Simulation summary

We ran r2SCAN meta-GGA on Cu5Si2 (C2/m) and found that its calculated density is 7.57 g/cm3, its E_hull (compound itself excluded from the hull) is 68 meV/atom, its atomization energy per atom is 4.12 eV per atom and its density of states at the Fermi level is 0.31 per eV per atom.
We ran r2SCAN meta-GGA on Mg6YLa (R-3m) and found that its calculated density is 3.05 g/cm3, its E_hull (compound itself excluded from the hull) is 4 meV/atom, its atomization energy per atom is 2.41 eV per atom and its density of states at the Fermi level is 0.47 per eV per atom.
We ran r2SCAN+rVV10 on VRh7Se36Cl24 (P1) and found that its calculated density is 4.19 g/cm3, its E_hull (compound itself excluded from the hull) is 16 meV/atom and its atomization energy per atom is 3.07 eV per atom.
When hafnium tritelluride (P2_1/m) is calculated with vdW-DF3-opt2, the calculated density is 8.16 g/cm3, the E_hull (compound itself excluded from the hull) is -10 meV/atom and the density of states at the Fermi level is 0.33 per eV per atom.
We ran r2SCAN meta-GGA on Hf6CN2 (P-31m) and found that its calculated density is 13.00 g/cm3 and its density of states at the Fermi level is 0.70 per eV per atom.
We ran r2SCAN meta-GGA on Sr24V15O64As (R3m) and found that its calculated density is 4.51 g/cm3, its E_hull (compound itself excluded from the hull) is 0 meV/atom and its atomization energy per atom is 5.95 eV per atom.
When Al2Fe3W (Cmmm) is calculated with r2SCAN meta-GGA, the calculated density is 9.26 g/cm3, the E_hull (compound itself excluded from the hull) is 108 meV/atom, the atomization energy per atom is 4.95 eV per atom and the density of states at the Fermi level is 0.09 per eV per atom.
When copper vanadium selenide (P-43m) is calculated with r2SCAN+rVV10, the calculated density is 5.47 g/cm3, the E_hull (compound itself excluded from the hull) is -100 meV/atom and the atomization energy per atom is 4.07 eV per atom.
We ran r2SCAN meta-GGA on Sc4Mg3O9 (R3) and found that its calculated density is 3.59 g/cm3, its E_hull (compound itself excluded from the hull) is 176 meV/atom and its atomization energy per atom is 6.28 eV per atom.
When Sn2Be2SbP3 (C2) is calculated with r2SCAN meta-GGA, the calculated density is 4.49 g/cm3, the E_hull (compound itself excluded from the hull) is 52 meV/atom and the atomization energy per atom is 3.54 eV per atom.
We ran r2SCAN meta-GGA on AlGaBaO4 (C2) and found that its calculated density is 4.60 g/cm3, its E_hull (compound itself excluded from the hull) is 14 meV/atom and its atomization energy per atom is 5.71 eV per atom.
When Hf6C2N3 (P-31m) is calculated with r2SCAN meta-GGA, the calculated density is 13.21 g/cm3, the E_hull (compound itself excluded from the hull) is 114 meV/atom, the atomization energy per atom is 7.56 eV per atom and the density of states at the Fermi level is 0.25 per eV per atom.
When BaPtGa3 (Cmcm) is calculated with r2SCAN+rVV10, the calculated density is 8.44 g/cm3, the E_hull (compound itself excluded from the hull) is -12 meV/atom, the atomization energy per atom is 4.21 eV per atom and the density of states at the Fermi level is 0.33 per eV per atom.
We ran r2SCAN meta-GGA on Pt3CaGe (P4mm) and found that its calculated density is 12.53 g/cm3, its E_hull (compound itself excluded from the hull) is -17 meV/atom, its atomization energy per atom is 5.44 eV per atom and its density of states at the Fermi level is 0.23 per eV per atom.
When CaB2C6 (Cmmm) is calculated with r2SCAN+rVV10, the calculated density is 2.17 g/cm3, the E_hull (compound itself excluded from the hull) is 33 meV/atom, the atomization energy per atom is 7.00 eV per atom and the density of states at the Fermi level is 0.00 per eV per atom.
When TaCs3O4 (Pnma) is calculated with r2SCAN meta-GGA, the calculated density is 5.34 g/cm3, the E_hull (compound itself excluded from the hull) is -112 meV/atom and the atomization energy per atom is 5.10 eV per atom.
When Al5CuMo2 (P4/mmm) is calculated with r2SCAN meta-GGA, the calculated density is 5.60 g/cm3, the E_hull (compound itself excluded from the hull) is 50 meV/atom, the atomization energy per atom is 4.45 eV per atom and the density of states at the Fermi level is 0.10 per eV per atom.
When Lu5NiPb3 (P63/mcm) is calculated with r2SCAN+rVV10, the calculated density is 11.68 g/cm3, the E_hull (compound itself excluded from the hull) is 13 meV/atom, the atomization energy per atom is 4.70 eV per atom and the density of states at the Fermi level is 0.65 per eV per atom.
When YSbSe3 (Pnma) is calculated with r2SCAN+rVV10, the calculated density is 5.21 g/cm3, the E_hull (compound itself excluded from the hull) is 29 meV/atom and the atomization energy per atom is 4.26 eV per atom.
We ran r2SCAN meta-GGA on PtCdAl2 (Cmcm) and found that its calculated density is 8.52 g/cm3, its atomization energy per atom is 4.04 eV per atom and its density of states at the Fermi level is 0.314 per eV per atom.
We ran r2SCAN+rVV10 on AlGe2Bi (I-42d) and found that its calculated density is 5.74 g/cm3, its E_hull (compound itself excluded from the hull) is 131 meV/atom, its atomization energy per atom is 3.47 eV per atom and its density of states at the Fermi level is 0.03 per eV per atom.
We ran r2SCAN meta-GGA on Hf2Zr8MnBi5 (I422) and found that its calculated density is 9.96 g/cm3, its E_hull (compound itself excluded from the hull) is 19 meV/atom, its atomization energy per atom is 4.93 eV per atom and its density of states at the Fermi level is 0.67 per eV per atom.
We ran rev-vdW-DF2 on thallium antimonide (C2/m) and found that its calculated density is 8.48 g/cm3, its E_hull (compound itself excluded from the hull) is 31 meV/atom and its density of states at the Fermi level is 0.37 per eV per atom.
Measurements on In2O3 (R-3c) find a density of 7.31 g/cm³ (corundum type, calculated from cell). Measurements on In2O3 (cubic, Ia-3) find a cohesive energy of 2152 kJ/mol (atomization energy at 0 K). When corundum-type In2O3 (R-3c) is calculated with r2SCAN+rVV10, the calculated density is 7.30 g/cm3 and the atomization energy per atom is 4.66 eV per atom.
We ran HSE06 hybrid DFT on V8SnCa7O16 (C2) and found that its calculated density is 4.70 g/cm3 and its E_hull (compound itself excluded from the hull) is 129 meV/atom.
When Cs4BaCl6 (R-3c) is calculated with r2SCAN meta-GGA, the calculated density is 3.30 g/cm3, the E_hull (compound itself excluded from the hull) is 23 meV/atom and the atomization energy per atom is 3.56 eV per atom.
When Nb3TiO6 (R-3) is calculated with r2SCAN+rVV10, the calculated density is 5.41 g/cm3, the E_hull (compound itself excluded from the hull) is -46 meV/atom and the atomization energy per atom is 7.05 eV per atom.
We ran DFT (PBEsol) on V3Sb4 (C2/m) and found that its calculated density is 7.68 g/cm3, its E_hull (compound itself excluded from the hull) is 45 meV/atom and its density of states at the Fermi level is 0.47 per eV per atom.
We ran r2SCAN meta-GGA on Sc2BiSe (P63/mmc) and found that its calculated density is 6.65 g/cm3, its E_hull (compound itself excluded from the hull) is 28 meV/atom, its atomization energy per atom is 4.53 eV per atom and its density of states at the Fermi level is 0.64 per eV per atom.
We ran r2SCAN+D4 on HfIrTe4 (Pmn21) and found that its calculated density is 8.71 g/cm3 and its density of states at the Fermi level is 0.307 per eV per atom.
When OsYNaH6 (F-43m) is calculated with r2SCAN meta-GGA, the calculated density is 5.89 g/cm3, the E_hull (compound itself excluded from the hull) is -108 meV/atom and the atomization energy per atom is 3.63 eV per atom.
When Cu9AcLi2 (P4/mbm) is calculated with r2SCAN meta-GGA, the calculated density is 7.75 g/cm3, the E_hull (compound itself excluded from the hull) is -11 meV/atom, the atomization energy per atom is 3.57 eV per atom and the density of states at the Fermi level is 0.32 per eV per atom.